First-principles data

NiPtCu2 in C2/m by r2SCAN+rVV10 → net magnetization 0.10 Bohr magnetons per atom
Cr<sub>2</sub>MoRh<sub>9</sub> in P-3m1, no. 164 by HSE → net magnetization 0.39 Bohr magnetons per atom